| compound | space group | case | theory | remark | result |
|---|---|---|---|---|---|
| ordered Hf0.5Zr0.5O2 | Pc | F–Y defect pair (FO–YHf), polar orthorhombic phase, Hf and Zr in alternate (001) planes, charge +1, spin 1/2, on the O site with 2 Hf and 1 Zr at a mean 2.11 Å, about C1 symmetry, nucleus: O with 2 Zr at 2.12 to 2.17 Å, 1 O at 2.35 Å and 1 Y at 2.35 Å, with the most spin | PBEsol on HSE06 geometries | a lower, rearranged state exists | ¹⁷O isotropic hyperfine coupling constant -27.1 MHz; ¹⁷O anisotropic HFCC A_aniso (A∥ = A_iso + 2A_aniso) -69.2 MHz; quadrupolar coupling constant χ of oxygen-17 -6.92 MHz; Voronoi spin population of the atom 0.458 electrons |
| β-Ga2O3 | - | Fe–Li defect pair (Fe_Ga–Li_i), charge +1, spin 5/2, on the Ga site with 6 O at a mean 2.00 Å, about C1 symmetry, nucleus: O with 1 Li at 1.83 Å, 2 Ga at 1.87 to 2.04 Å and 1 Fe at 2.00 Å, 2.0 Å from the atom with the most spin | r2SCAN on HSE06 geometries | in a test radical the isotropic part was over 25% off the all-electron value | ¹⁷O isotropic hyperfine coupling constant -14.8 MHz; ¹⁷O anisotropic HFCC A_aniso (A∥ = A_iso + 2A_aniso) -2.42 MHz |
| m-HfO2 | - | Al–Cu defect pair (Al_Hf–Cu_i), charge +3, spin 1/2, about C1 symmetry, nucleus: O with 1 Al at 2.03 Å, 3 Hf at 2.22 to 2.70 Å and 1 Cu at 2.36 Å, 2.47 Å from the atom with the most spin | DD-PBE0 on HSE06 geometries | - | ¹⁷O isotropic hyperfine coupling constant -18.0 MHz; ¹⁷O anisotropic HFCC A_aniso (A∥ = A_iso + 2A_aniso) -17.4 MHz; quadrupolar coupling constant χ of oxygen-17 -1.80 MHz; Voronoi spin population of the atom 0.102 electrons |
| zircon-type HfO4Si | - | P–P defect pair (PSi–PSi), charge -1, spin 1/2, about C1 symmetry, nucleus: O with 1 P at 1.58 Å and 2 Hf at 2.17 to 2.35 Å, 3.15 Å from the atom with the most spin | PBEsol on HSE06 geometries | this charge is never the stable one | ¹⁷O isotropic hyperfine coupling constant -20.1 MHz; ¹⁷O anisotropic HFCC A_aniso (A∥ = A_iso + 2A_aniso) -2.82 MHz; quadrupolar coupling constant χ of oxygen-17 -5.14 MHz; Voronoi spin population of the atom 0.021 electrons |
| baddeleyite (O2Zr) | - | N–Nb defect pair (NO–NbZr), charge +1, spin 1/2, on the O site with 3 Zr at a mean 2.09 Å, about C1 symmetry, nucleus: O with 3 Zr at 2.19 to 2.28 Å and 1 Nb at 2.23 Å, 2.85 Å from the atom with the most spin | DD-PBE0 on HSE06 geometries | this charge is never the stable one | ¹⁷O isotropic hyperfine coupling constant -8.48 MHz; ¹⁷O anisotropic HFCC A_aniso (A∥ = A_iso + 2A_aniso) -4.03 MHz; quadrupolar coupling constant χ of oxygen-17 -1.76 MHz; Voronoi spin population of the atom 0.024 electrons |
| alpha-quartz O2Si | - | S–O defect pair (S_O–O_i), charge +1, spin 1/2, about C1 symmetry, nucleus: O with 2 Si at 1.62 Å, 3.07 Å from the atom with the most spin | HSE06 | - | ¹⁷O isotropic hyperfine coupling constant -12.3 MHz; ¹⁷O anisotropic HFCC A_aniso (A∥ = A_iso + 2A_aniso) -3.01 MHz; quadrupolar coupling constant χ of oxygen-17 -5.25 MHz; asymmetry parameter η 0.36; Voronoi spin population of the atom 0.023 electrons; spin-up minus spin-down s occupation in the atom's PAW sphere 0.002 electrons |
| tetragonal O3SrTi | I4/mcm | Co dopant on a Ti site (CoTi), charge +1, spin 1, about C1 symmetry, nucleus: O with 1 Ti at 1.88 Å, 1 Co at 1.99 Å and 3 Sr at 2.68 to 2.77 Å, 1.99 Å from the atom with the most spin | PBEsol on HSE06 geometries | a lower, rearranged state exists; some of the distortion may be the host's own | ¹⁷O isotropic hyperfine coupling constant -0.91 MHz; ¹⁷O anisotropic HFCC A_aniso (A∥ = A_iso + 2A_aniso) 0.36 MHz; quadrupolar coupling constant χ of oxygen-17 -4.24 MHz; Voronoi spin population of the atom -0.014 electrons |
| GaInO4Zn | P2/m | vanadium dopant on a Ga site, Ga and Zn ordered in rows, charge 0, spin 1, about Cs symmetry, nucleus: O with 1 Ga at 1.88 Å, 1 V at 1.93 Å and 1 Zn at 2.00 Å, 1.93 Å from the atom with the most spin, mean of 2 alike | r2SCAN on HSE06 geometries | in a test radical the isotropic part was over 25% off the all-electron value | ¹⁷O isotropic hyperfine coupling constant 1.02 MHz; ¹⁷O anisotropic HFCC A_aniso (A∥ = A_iso + 2A_aniso) -2.33 MHz |
| α-Al2O3 | R-3c | Ge on Al's site next to Hf on Al's site, charge -1, spin 1/2, about C3 symmetry, nucleus: O with 4 Al at 1.81 to 2.02 Å, 4.2 Å from the atom with the most spin, mean of 3 alike | r2SCAN on HSE06 geometries | in a test radical the isotropic part was over 25% off the all-electron value | ¹⁷O isotropic hyperfine coupling constant -3.89 MHz; ¹⁷O anisotropic HFCC A_aniso (A∥ = A_iso + 2A_aniso) -0.46 MHz |
| hexagonal La2O3 | P-3m1 | Co on La's site, charge +2, spin 3, about Cs symmetry, nucleus: O with 1 Co at 1.79 Å and 3 La at 2.60 to 2.77 Å, 1.79 Å from the atom with the most spin, mean of 2 alike | DD-PBE0 on HSE06 geometries | a lower, rearranged state exists | ¹⁷O isotropic hyperfine coupling constant -11.9 MHz; ¹⁷O anisotropic HFCC A_aniso (A∥ = A_iso + 2A_aniso) 2.11 MHz; quadrupolar coupling constant χ of oxygen-17 2.39 MHz; Voronoi spin population of the atom 0.477 electrons |
| MgO | Fm-3m | B–Ti defect pair (BMg–TiMg), charge -1, spin 1, about Cs symmetry, nucleus: O with 5 Mg at 1.98 to 2.06 Å, 4.7 Å from the atom with the most spin | DD-PBE0 on HSE06 geometries | - | ¹⁷O isotropic hyperfine coupling constant -3.29 MHz; ¹⁷O anisotropic HFCC A_aniso (A∥ = A_iso + 2A_aniso) -0.57 MHz; quadrupolar coupling constant χ of oxygen-17 1.52 MHz; Voronoi spin population of the atom 0.009 electrons |
| rutile (O2Ti) | - | Cr dopant on a Ti site (CrTi), charge -1, spin 3/2, about D2h symmetry, nucleus: O with 2 Ti at 1.89 to 1.94 Å and 1 Cr at 1.98 Å, 1.98 Å from the atom with the most spin, mean of 4 alike | PBEsol on HSE06 geometries | - | ¹⁷O isotropic hyperfine coupling constant 2.36 MHz; ¹⁷O anisotropic HFCC A_aniso (A∥ = A_iso + 2A_aniso) 1.23 MHz; quadrupolar coupling constant χ of oxygen-17 1.65 MHz; Voronoi spin population of the atom 0.020 electrons |